Simulation summary

## MoSe3TeV (Cm, no. 8)
r2SCAN+D3(BJ) results
energy of formation: -0.61 eV/atom

## rock-salt InP
DFT (r2SCAN) results
bulk modulus: 85 GPa
experimental value: bulk modulus 130 GPa (NaCl, high-pressure phase, extrapolated to zero pressure, ADXD)

## Cu3Ni4 (I4/mmm, no. 139), (001) plane strained biaxially by -0.75%
PBEsol+DMFT results
largest lasting moment of a d shell in the paramagnet: 0.281 μB
largest instantaneous moment of a d shell: 1.013 μB
mass enhancement of the quasiparticles: 2.092

## AgF2LiSr2Te2 (P-4m2, no. 115)
DFT (r2SCAN) results
mean electron mass: 0.27 m_e

## BaCuO6Te (P312, no. 149)
DFT (r2SCAN) results
computed band gap: 0.00 eV

## α-CdP2, (100) plane strained biaxially by +1%
DFT (r2SCAN) results
mean electron mass: 0.52 m_e

## GePtO4 (I41md)
hybrid DFT (HSE06) results
computed smallest direct gap: 2.851 eV

## HT-GePtTi, (001) plane strained biaxially by -2.25%
mTASK results
remark: doubtful: the average over energy may be far from the value at the Fermi level itself, and can even change the other way
density of states within about 0.4 eV of the Fermi level: 0.306 states/eV per atom

## C3SiTi8 (R-3m, no. 166)
r2SCAN+rVV10 results
volume: 14.7 Å³/atom

## Ag4CuIn3 (P3m1, no. 156), (11-20) plane strained biaxially by +1.6%
hybrid DFT (HSE06) results
computed band gap: 0.00 eV

## pyrite-type GeN2 (Pa-3, no. 205), -3% uniaxial deformation along [111], cell otherwise fixed
r2SCANh results
computed band gap: 4.10 eV

## Cd2Pb2SeTe3 (Amm2, no. 38)
MACE-MPA-0 (machine-learned potential) results
lowest optical phonon at the zone centre (negative if imaginary): 18.44 cm⁻¹

## CsNa2O4V (I-42m, no. 121)
optB88-vdW results
energy of formation: -2.49 eV/atom

## Al2BrI (C2/m, no. 12)
PET-OMAD-S+D3(BJ) (machine-learned potential) results
energy of formation: -0.48 eV/atom

## CrF4Ge (C2/c, no. 15), P = 3 GPa
DFT (PBEsol) results
volume: 13.0 Å³/atom

## MoSe4Zr (Cm, no. 8)
r2SCAN+D3(BJ) results
density: 6.212 g/cm³
mean distance to the nearest neighbour: 2.575 Å
lattice constant a: 12.91 Å
lattice constant b: 3.473 Å
lattice constant c: 6.090 Å
β of the conventional cell: 100.0 °